DFT results

| crystal | symmetry | theory | remark | result |
|---|---|---|---|---|
| Zn4Al | R-3m | phonons alone in r2SCAN, at 300 K | - | mean free path of electrons at 300 K in r2SCAN, with any correction for spin-orbit coupling 13.7 nm; phonon-limited resistivity at 300 K 5.31 μΩ cm |
| B2 MgTl | - | the Boltzmann equation for a metal (on r2SCAN's electron-phonon coupling, with PBEsol's spin-orbit correction) | - | mean free path of electrons at 300 K in r2SCAN, with any correction for spin-orbit coupling 8.9 nm; phonon-limited resistivity at 300 K in r2SCAN, with any correction for spin-orbit coupling 12.03 μΩ cm; resistivity at 300 K of a square wire 8 nm wide in r2SCAN, with any correction for spin-orbit coupling 20.1 μΩ cm; Drude lifetime of the electrons at 300 K 5.62 fs; ratio of the highest to the lowest resistivity by direction in r2SCAN, with any correction for spin-orbit coupling 1.00; phonon-limited resistivity at 300 K along the best direction in r2SCAN, with any correction for spin-orbit coupling 12.03 μΩ cm |
| Ti3W2MoB4 | Amm2 | the Boltzmann equation for a metal (on r2SCAN's electron-phonon coupling, with PBEsol's spin-orbit correction) | - | mean free path of electrons at 300 K in r2SCAN, with any correction for spin-orbit coupling 10.2 nm; phonon-limited resistivity at 300 K 16.14 μΩ cm; resistivity at 300 K of a square wire 8 nm wide in r2SCAN, with any correction for spin-orbit coupling 16.8 μΩ cm; Drude lifetime of the electrons at 300 K in r2SCAN, with any correction for spin-orbit coupling 20.4 fs; ratio of the highest to the lowest resistivity by direction in r2SCAN, with any correction for spin-orbit coupling 2.65; phonon-limited resistivity at 300 K along the best direction in r2SCAN, with any correction for spin-orbit coupling 9.50 μΩ cm |
| PdTe2 | P-3m1 | the Boltzmann equation for a metal (on r2SCAN's electron-phonon coupling, with PBEsol's spin-orbit correction) | - | mean free path of electrons at 300 K in r2SCAN, with any correction for spin-orbit coupling 6.1 nm; phonon-limited resistivity at 300 K in r2SCAN, with any correction for spin-orbit coupling 27.78 μΩ cm; resistivity at 300 K of a square wire 8 nm wide in r2SCAN, with any correction for spin-orbit coupling 44.4 μΩ cm; Drude lifetime of the electrons at 300 K 7.17 fs; ratio of the highest to the lowest resistivity by direction in r2SCAN, with any correction for spin-orbit coupling 1.19; phonon-limited resistivity at 300 K along the best direction in r2SCAN, with any correction for spin-orbit coupling 26.33 μΩ cm |
| Na5Ca2 | I4/mmm | phonons alone in r2SCAN, at 300 K | relaxed again to a c axis 7% shorter than its try's | mean free path of electrons at 300 K in r2SCAN, with any correction for spin-orbit coupling 31.6 nm; phonon-limited resistivity at 300 K in r2SCAN, with any correction for spin-orbit coupling 5.31 μΩ cm |
| MgPtGa4 | Cmcm | the Boltzmann equation for a metal (on r2SCAN's electron-phonon coupling, with PBEsol's spin-orbit correction) | - | mean free path of electrons at 300 K in r2SCAN, with any correction for spin-orbit coupling 5.0 nm; phonon-limited resistivity at 300 K in r2SCAN, with any correction for spin-orbit coupling 34.66 μΩ cm; resistivity at 300 K of a square wire 8 nm wide in r2SCAN, with any correction for spin-orbit coupling 36.9 μΩ cm; Drude lifetime of the electrons at 300 K in r2SCAN, with any correction for spin-orbit coupling 5.3 fs; ratio of the highest to the lowest resistivity by direction in r2SCAN, with any correction for spin-orbit coupling 1.88; phonon-limited resistivity at 300 K along the best direction in r2SCAN, with any correction for spin-orbit coupling 25.68 μΩ cm |
| Ti2MoPb | P4/mmm | the Boltzmann equation for a metal (on r2SCAN's electron-phonon coupling, with PBEsol's spin-orbit correction) | - | mean free path of electrons at 300 K in r2SCAN, with any correction for spin-orbit coupling 5.1 nm; phonon-limited resistivity at 300 K in r2SCAN, with any correction for spin-orbit coupling 42.33 μΩ cm; resistivity at 300 K of a square wire 8 nm wide in r2SCAN, with any correction for spin-orbit coupling 49.8 μΩ cm; Drude lifetime of the electrons at 300 K in r2SCAN, with any correction for spin-orbit coupling 12.0 fs; ratio of the highest to the lowest resistivity by direction in r2SCAN, with any correction for spin-orbit coupling 1.33; phonon-limited resistivity at 300 K along the best direction in r2SCAN, with any correction for spin-orbit coupling 35.41 μΩ cm |
| SrPtIn | Pnma | the Boltzmann equation for a metal (on r2SCAN's electron-phonon coupling, with PBEsol's spin-orbit correction) | - | mean free path of electrons at 300 K in r2SCAN, with any correction for spin-orbit coupling 7.3 nm; phonon-limited resistivity at 300 K in r2SCAN, with any correction for spin-orbit coupling 30.96 μΩ cm; resistivity at 300 K of a square wire 8 nm wide in r2SCAN, with any correction for spin-orbit coupling 29.8 μΩ cm; Drude lifetime of the electrons at 300 K 12.6 fs; ratio of the highest to the lowest resistivity by direction in r2SCAN, with any correction for spin-orbit coupling 2.33; phonon-limited resistivity at 300 K along the best direction in r2SCAN, with any correction for spin-orbit coupling 19.61 μΩ cm |